First-principles data

Compound, Case, Method, Remark, Ionization energy (IE) of the surface toward which the polarization points [eV], Ionisation potential at the negatively polarised face [eV], EA of the positively polarized surface [eV], P− surface electron affinity [eV], Calculated E_g (counting any surface states) [eV]
polar o-phase (Pca21) Hf0.5Zr0.5O2 (011) film with 8 layers of metal ions and vacuum on both sides, "polar direction c, Hf/Zr/Hf/Zr plane sequence, each surface loses 1 O and gains as many NH per 37 Å² cell", one-shot HSE06 on r2SCAN+rVV10 orbitals and geometries, not checked against measurements; it may have no barrier to the lower form; sensitive to the arrangement of H; only metastable; the k-mesh can miss a band edge, 5.74, 6.87, 1.47, 2.60, 4.3